Simulation summary

* Mg6CrWN8 in Cm: GGA-PBEsol hole effective mass (harmonic mean over directions) 1.156 m_0, mixing energy relative to Mg3CrN4 and Mg3WN4 in the C2/m structure 11.71 meV/atom
* orthorhombic Bi2SiO5 in Cmc21: r²SCAN hole effective mass (harmonic mean over directions) 1.319 m_0, median optical transition energy 7.552 eV
* GeBi2S4 in R-3m: rVV10 hole effective mass (harmonic mean over directions) 0.359 m_0
* CsNaMgO2 in C2/c: r²SCAN (remark: doubtful) hole effective mass (harmonic mean over directions) 3.269 m_0
* tetragonal BiOCl, two-dimensional structure, 1-layer-thick film: rSCAN hole effective mass (harmonic mean over directions) 0.778 m_0
* Rb3RhCl5F in Cm: HLE17 (remark: doubtful) hole effective mass (harmonic mean over directions) 8.148 m_0
* CoRhAs2P2 in Pc: TPSS hole effective mass (harmonic mean over directions) 0.599 m_0, median optical transition energy 2.737 eV
* ZrSHCl in R3m, two-dimensional structure, 2-layer slab: r²SCAN+D3(BJ) hole effective mass (harmonic mean over directions) 0.616 m_0
* ScNbCo2Sb2 in Pmn21: r²SCAN hole effective mass (harmonic mean over directions) 1.107 m_0
* Cu2ZnSiSSe3 in Cm: DFT-LDA hole effective mass (harmonic mean over directions) 0.258 m_0
* SnGeSb4Te8 in C2/m, sheet, 1 layer: r²SCAN hole effective mass (harmonic mean over directions) 0.384 m_0
* BeMg2Te2Se in Cm: HSE hole effective mass (harmonic mean over directions) 0.474 m_0
* CsRb3Li4Si2O8 in P1: r²SCAN (remark: doubtful) hole effective mass (harmonic mean over directions) 4.019 m_0
* K2CdSnS4 in I-42m: r²SCAN+D3(BJ) hole effective mass (harmonic mean over directions) 1.124 m_0
* Sr4TeS3 in Pm-3m: GLLB-SC hole effective mass (harmonic mean over directions) 0.509 m_0
* AuAsO4 in I-4: DFT-LDA hole effective mass (harmonic mean over directions) 3.673 m_0
* YAl2InN4 in P2/m: WC hole effective mass (harmonic mean over directions) 0.550 m_0
* Mg2PbF6 in P-31m: DFT-LDA (remark: doubtful) hole effective mass (harmonic mean over directions) 1.194 m_0
* AsP5 in Cm, sheet, 1 layer: r²SCAN+rVV10 hole effective mass (harmonic mean over directions) 0.261 m_0
* Ga3TeSeS in Cm, two-dimensional structure, 1-layer-thick film: rVV10 hole effective mass (harmonic mean over directions) 0.221 m_0
* BaPdO3 in C2/m: GGA-PBEsol (remark: doubtful) hole effective mass (harmonic mean over directions) 2.259 m_0
* ordered Mg0.5Zn0.5Si0.5Ge0.5P2 in I-4: SCAN+rVV10 hole effective mass (harmonic mean over directions) 0.348 m_0, mixing energy relative to MgZnSi2P4 and MgZnGe2P4 in the I-4 structure 1.579 meV/atom
* AgAuAl2O4 in P-6m2: vdW-DF-C09 hole effective mass (harmonic mean over directions) 0.497 m_0
* Ba2Sn3O8 in C2/m: optPBE-vdW hole effective mass (harmonic mean over directions) 2.237 m_0